Compound & Symmetry & Case & Theory & Remark & Result & measured \\
\hline
diamond cubic Si & Fd-3m & interstitial Co & r²SCAN with HSE06 band edges & a lower state may be missing; less sure for a partly filled d or f shell & (+1/0) defect level above the top of the valence band 0.79 eV; (+1/0) defect level below the bottom of the conduction band 0.35 eV & Si (Fd-3m): defect level above the valence band = 0.31 eV (for Co, donor, assigned to interstitial Co, site assignment unconfirmed) \\
non-crystalline InGaZnO$_{4}$ formed by cooling at 3 kelvin per picosecond & - & O atom (bonded to 2 In and 1 Ga; 2.43 Å from the defect) at an O vacancy (charge +2; the missing O was bonded to 2 In and 1 Zn; nearest metals In at 2.2 Å, Zn at 2.5 Å, Ga at 2.9 Å, In at 3.4 Å and Zn at 3.5 Å) & r2SCAN meta-GGA & not checked against measurements; a learned potential made the glass; without the cell's charged background, about 0.2 eV higher per unit of positive charge; with the core hole its sign may differ & initial-state oxygen 1s core-electron binding energy minus its mean value in the film without defects 0.26 eV; initial-state O 1s core-level binding energy shift relative to the same atom in the defect-free structure 0.38 eV & - \\